Calculated properties

1. Hf3Se2S4 (space group P-1): PET-OMAD-S+D3(BJ) (machine-learned potential) bulk modulus 45 GPa
2. 2H-GaP: DFT (LDA) bulk modulus 92 GPa [expt.: GaP (F-43m): bulk modulus = 88.8 GPa (single crystal, 300 K, from single-crystal elastic constants)]
3. Al₄P₃As (space group #38): DFT-r2SCAN bulk modulus 87 GPa
4. Ge₅SiN₈ (space group #166): MACE-MPA-0 (machine-learned potential) bulk modulus 206 GPa
5. Cd₂Ti₂P₃Cl₃ (space group #12): PBE+D3(BJ) bulk modulus 38 GPa
6. K₂CdZnP₂ (space group #187): DFT-r2SCAN bulk modulus 37 GPa
7. NiAs-type AlP: WC bulk modulus 110 GPa [expt.: AlP (F-43m): bulk modulus = 95 GPa]
8. SnPb2C3 (space group Imm2): DFT-PBEsol bulk modulus 108 GPa
9. InGaAsSb (space group P3m1): PET-OMAD-S (machine-learned potential) bulk modulus 51 GPa
10. rock-salt BaSe: DFT (LDA) bulk modulus 45 GPa [expt.: bulk modulus = 43 GPa (high-pressure x-ray diffraction)]
11. Hg₆S₃Se₂Te (space group #8): Stillinger-Weber (force field) bulk modulus 57 GPa
12. GaAlB₂N₄ (space group #8): MACE-MPA-0 (machine-learned potential) bulk modulus 225 GPa